DFT results

orthorhombic KF3 (Pnma) by r²SCAN+rVV10 => ΔHf -1.6 eV atom⁻¹
orthorhombic CsAuO2 (Immm) by DFT (r2SCAN) => ΔHf -0.9 eV atom⁻¹
tetragonal Ba2Sc2O5 (I4122) by DFT (r2SCAN) => ΔHf -3.4 eV atom⁻¹
GaV3O6 (P1) by r²SCAN+U+rVV10 => ΔHf -2.4 eV atom⁻¹
triclinic Si2IBr4 (P-1) by r²SCAN+D4 => ΔHf -0.5 eV atom⁻¹
triclinic Ag5Hg2Cl9 (P-1) by DFT (r2SCAN) => ΔHf -0.7 eV atom⁻¹
orthorhombic (H3O)F (Pnma) by r²SCAN+rVV10 => ΔHf -1.4 eV atom⁻¹
orthorhombic Li2SrCrN3 (Pbca) by DFT (r2SCAN) => ΔHf -0.9 eV atom⁻¹
TiO2 (C2) by r²SCANh => ΔHf -3.3 eV atom⁻¹; vs experiment: TiO2 (rutile, P42/mnm): formation enthalpy = -912 kJ/mol, or -3.15 eV/atom (298 K)
orthorhombic MgInPTe (Pmn21) by HSEsol => ΔHf -0.6 eV atom⁻¹
body-centered cubic As by r²SCAN+rVV10 => ΔHf 0.6 eV atom⁻¹; vs experiment: As (γ, yellow, cubic): formation enthalpy = 3.5 kcal/mol (298 K, relative to gray alpha As)
monoclinic Rb3Li2Mn3O8 (P2) by r²SCAN+U => ΔHf -1.8 eV atom⁻¹
cubic Ag2Te (Im-3m) by DFT (PBE) => ΔHf 0.1 eV atom⁻¹; vs experiment: Ag2Te (monoclinic, P21/c): formation enthalpy = -36 kJ/mol (298 K)
trigonal Li2Ba6Cd2S9 (P3m1) by DFT (PBEsol) => ΔHf -1.6 eV atom⁻¹
BiMnF8 (C2) by r²SCAN+U+rVV10 => ΔHf -2.2 eV atom⁻¹
tetragonal BaCuVSe4 (I-4) by r²SCAN+rVV10 => ΔHf -1.2 eV atom⁻¹